* HfTaTi2Se8 (space group Cm): HSE06+D3(BJ) (remark: doubtful: it includes the strain energy of another functional's geometry) energy of formation -1.21 eV/atom
* YNi4GaAl2 (space group R-3m), (10-10) slab, 4.6 Å film: HSE density of states within about 0.2 eV of the Fermi level 0.412 states/eV per atom
* Sc2RhGa3 (space group P63/mmc), (10-10) slab, 9.1 Å film: HSE work function 3.55 eV
* MnFe2PdNi2 (space group P4/mmm), (110) slab, 7.4 Å film: r2SCAN+rVV10 density of states within about 0.2 eV of the Fermi level 0.629 states/eV per atom, spin polarisation near the Fermi level -50.75 %, largest spin moment on one atom 4.146 μB